Computed values

[transition-state theory on rev-vdW-DF2//r2SCAN+rVV10] H-covered Si(001)-(2×1) with rebonded SB step edges, apart from the reacting sites, reaction NH3(g) → NH2* + H* (dissociative adsorption) at the two atoms of the upper terrace's last dimer (bare Si and bare Si), cell cross-section 4.73 nm² parallel to the surface (remark: r2SCAN+rVV10 missed its lab check on barriers): log10 r (r in s⁻¹ per free site), from the gas phase at 1 Torr and 800 °C = 4.6, log10 r (r in s⁻¹ per free site), from the gas phase at 1 Torr and 1000 °C = 4.3, log10(k/s⁻¹) from the adsorbed state at 400 °C = 8.8, log10(k/s⁻¹) from the adsorbed state at 600 °C = 9.7, log10(k/s⁻¹) from the adsorbed state at 800 °C = 10.3, log10(k/s⁻¹) from the adsorbed state at 1000 °C = 10.8
[transition-state theory on rev-vdW-DF2//r2SCAN+rVV10] amorphous SiO2 with an areal OH density of 4.1 groups/nm², reaction O-SiHMe(OEt)* + H2O → O-SiHMe(OH)* + EtOH (co-reactant's ligand exchange; following O-H* + SiHMe(OEt)2 → O-SiHMe(OEt)* + EtOH; the grafted Si is bonded to one O of the surface), cell cross-section 1.45 nm² parallel to the surface (remark: r2SCAN+rVV10 missed its lab check on barriers; one patch of a glass that a learned potential made): log10 r (r in s⁻¹ per free site), from the gas phase at 1 Torr and 100 °C = -5.3, log10 r (r in s⁻¹ per free site), from the gas phase at 1 Torr and 200 °C = -4.0, log10 r (r in s⁻¹ per free site), from the gas phase at 1 Torr and 300 °C = -3.1, log10 r (r in s⁻¹ per free site), from the gas phase at 1 Torr and 400 °C = -2.5, log10(k/s⁻¹) from the adsorbed state at 100 °C = -0.5, log10(k/s⁻¹) from the adsorbed state at 200 °C = 2.0